Ni2CoPd (#187) by EAM (force field) => bulk modulus K 152 GPa
Zr2CN (#12), -0.8% uniaxial strain parallel to [010] by MACE-MPA-0 (machine-learned potential) => V/N 12.6 Å3/atom
NiCu2Al5 (#25) by DFT (PBEsol) => ΔHf -0.17 eV/atom
Co2GaAl (P4/mmm), +3% uniaxial strain along [110], other dimensions held by DFT (PBEsol) => density of electronic states g(E) within roughly 0.2 eV on either side of the Fermi level 0.543 states/eV per atom, avg. Fermi velocity vF 2.515 10⁵ m/s, E_strain 10.33 meV per atom, uniaxial stress (+ tensile, − compressive) 9.650 GPa
ZrSiC2 (#156) by MACE-MPA-0 (machine-learned potential) => V/N 13.5 Å3/atom
InScO3 (#156) by SevenNet-0 (machine-learned potential) => lowest optical phonon frequency at Γ (imaginary shown as negative) 115.5 1/cm
ordered Al0.25Ga0.75Sb (#215), (110) in-plane biaxial strain of -2.4% by PBE0@PBE => calculated minimum direct band gap 1.428 eV
Pb2SnHg2S5 (#160) by DFT (PBEsol) => cell length a 4.059 Å, c-axis lattice parameter 48.43 Å, ρ 7.890 g/cc, average nearest-neighbor distance 2.815 Å
Cs2AuInI6 (#31) by DFT (PBE) => ΔHf -0.92 eV/atom
ordered YTa0.5Nb0.5O4 (#3), 8 GPa by DFT (r2SCAN) => longest center-to-vertex distance in the Nb coordination polyhedron 1.955 Å, volumetric strain -4.505 %
Ta2NbN3 (P-62m) by DFT (PBE) => cell length a 5.114 Å, c-axis lattice parameter 5.783 Å, ρ 12.60 g/cc, average nearest-neighbor distance 2.231 Å, minimum first-shell distance around Ta 2.227 Å, longest center-to-vertex distance in the Ta coordination polyhedron 2.237 Å
ordered Mg0.25Zn0.75O (#25), biaxially strained by -3% in the (001) plane, cell otherwise fixed by DFT (PBEsol) => lowest optical phonon frequency at Γ (imaginary shown as negative) 78.70 1/cm
Ta3Se5S, sheet by DFT (PBE) => average nearest-neighbor distance 2.552 Å, thickness excluding van der Waals radii 3.414 Å, cell length a 5.974 Å, Ta-site bond length averaged over the 6 nearest neighbours 2.592 Å
RuGa (#62) by DFT (PBEsol) => density of electronic states g(E) within roughly 0.2 eV on either side of the Fermi level 1.082 states/eV per atom
ordered BaHfSe1.5Te1.5 (#187) by MACE-MPA-0 (machine-learned potential) (remark: without LO-TO splitting) => highest-frequency Γ mode without LO–TO splitting 188 1/cm
ordered Ba0.5Ca0.5Hf0.5Ti0.5O3 (#216) by DFT (r2SCAN) => orientationally averaged effective hole mass (harmonic average) 1.237 mₑ